First-principles data

formula & space group & case & method & p-type DOS effective mass m$_d$* at the G₀W₀ level [mₑ] \\
\hline
ordered Ga$_{0.75}$Al$_{0.25}$Sb$_{0.5}$As$_{0.5}$ & P$\bar{4}$m2 & start: r²SCAN, carriers: holes & G₀W₀@r2SCAN, with spin-orbit coupling where it matters, at 300 K & 0.22 \\
β-cristobalite-type GeO$_2$ & I$\bar{4}$2d & - & G₀W₀@r2SCAN, with spin-orbit coupling where it matters, at 300 K & 13.69 \\
BiMgZnSc$_3$S$_8$ & R3m & start: r²SCAN, carriers: holes & G₀W₀@r2SCAN, with spin-orbit coupling where it matters, at 300 K & 4.49 \\
8H-SiC & P6$_3$mc & - & G₀W₀@r2SCAN, with spin-orbit coupling where it matters, at 300 K & 1.76 \\
ZnB2S4 & #82 & - & G₀W₀@r2SCAN, with spin-orbit coupling where it matters, at 300 K & 1.82 \\
GeSi3C4 & Pmc21 & - & G₀W₀@r2SCAN, with spin-orbit coupling where it matters, at 300 K & 1.08 \\
Th$_2$GeO$_6$ & Ccce & start: r²SCAN, carriers: holes & G₀W₀@r2SCAN, with spin-orbit coupling where it matters, at 300 K & 2.76 \\
ScSiSe$_3$ & P$\bar{3}$1m & start: r²SCAN, carriers: holes & G₀W₀@r2SCAN, with spin-orbit coupling where it matters, at 300 K & 4.27 \\
CdGeAs$_2$ & Pna2$_1$ & start: r²SCAN, carriers: holes & G₀W₀@r2SCAN, with spin-orbit coupling where it matters, at 300 K & 0.31 \\
Ge$_3$W$_4$S$_{11}$ & P$\bar{3}$ & start: r²SCAN, carriers: holes & G₀W₀@r2SCAN, with spin-orbit coupling where it matters, at 300 K & 3.48 \\